formula & system & method & remark & result \\
\hline
interstitial H near the interface of amorphous Al2O3 on ZnO(11-20) & 5.5 Å into ZnO from interface 1, bonded to 1 O in charge state +1 and to 3 Zn in charge state -1 & HSE06 & one site in one model & net spin moment (charge state 0) 1 μB; intrinsic atomic orbital (IAO) charge of the H atom (charge state 0) -0.17 e; largest Hirshfeld spin of one atom, on H (charge state 0) 0.38 μB \\
O vacancy near the interface of SiO$_{2}$ on strain-relaxed Si$_{0.25}$Ge$_{0.75}$(001) & site in the amorphous SiO$_{2}$ film, 3.1 Å off interface 1, CN = 2 (Si) & HSE06 & one site in one model & net spin moment (charge state 0) 0.00 μB; shortest distance across the vacancy, Si-Si (charge state 0) 2.46 Å \\
V_Si(H)_3 complex in the near-interface region of Si$_{4}$O$_{5}$N$_{2}$ on Si(001) & Si side of interface 1, d = 3.4 Å & HSE06 & one site in one model & net spin moment (charge state +1) 0.00 μB \\
V_Si near the SiO$_{2}$/4H-SiC(1$\bar{1}$00) interface & 4H-SiC, 1.0 Å in from interface 1, bonding 3 C + 1 O & HSE06 & one site in one model; the defect moves or rebonds away from this site & net spin moment (charge state -1) 1 μB; shortest distance across the vacancy, C-C (charge state -1) 1.56 Å; largest Hirshfeld spin of one atom, on C (charge state -1) 0.54 μB \\
extra O atom at an interstitial site near the amorphous HfO$_{2}$/amorphous InGa$_{3}$Zn$_{2}$O$_{8}$ interface & on the amorphous InGa$_{3}$Zn$_{2}$O$_{8}$ side of interface 1 at 1.1 Å, 1 Hf + 1 O neighbours in the +2 state and 1 Ga + 1 Hf + 1 In in the -2 state & HSE06 & one site in one model & net spin moment (charge state 0) 0.00 μB; length of the O atom's shortest bond, to O (charge state 0) 1.430 Å; intrinsic atomic orbital (IAO) charge of the O atom (charge state 0) -0.42 e \\
interstitial O near the interface of HfO2 on Si(001) & 0.7 Å into the Si from interface 1, the upper (001) face of Si against HfO2, bonded to 2 Si at charge 0, bonded to 1 Hf + 2 Si at charge -2 & HSE06 & one site in one model & net spin moment (charge state 0) 0.00 μB; length of the O atom's shortest bond, to Si (charge state 0) 1.607 Å; intrinsic atomic orbital (IAO) charge of the O atom (charge state 0) -0.91 e \\
one C atom replacing Si in the vicinity of the Al$_{2}$O$_{3}$/4H-SiC(0001) interface & Si-face 4H-SiC (0001) with Al$_{2}$O$_{3}$, interface 1, site 1.0 Å inside the 4H-SiC bonded to 3 C atoms and 1 O atoms & HSE06 & one site in one model & net spin moment (charge state -1) 1 μB; length of the C atom's shortest bond, to C (charge state -1) 1.559 Å; intrinsic atomic orbital (IAO) charge of the C atom (charge state -1) 0.03 e; largest Hirshfeld spin of one atom, on C (charge state -1) 0.53 μB \\
gallium occupying an arsenic lattice site near the interface of Al$_{2}$O$_{3}$ on As-terminated GaAs(001) & 9.4 Å into the GaAs from interface 2, the lower As-terminated (001) face of GaAs against Al2O3, at a site bonded to 4 Ga & HSE06 & one site in one model & net spin moment (charge state +1) 1 μB; length of the Ga atom's shortest bond, to Ga (charge state +1) 2.417 Å; intrinsic atomic orbital (IAO) charge of the Ga atom (charge state +1) -0.01 e; largest Hirshfeld spin of one atom, on Ga (charge state +1) 0.23 μB \\